Q: What does r²SCAN+rVV10 give for the 180° domain wall on (100) in polar orthorhombic (Pca21) HfO2 (tetragonal pattern unchanged across the wall, polar layers lined up, nonpolar axes a and b strained by 0% and +3%, respectively)?
A: The average bond length of Hf in the domain interior is 2.157 Å, the mean Hf bond length at the domain wall is 2.153 Å and the mean Hf bond length at the transition state for domain-wall motion is 2.166 Å.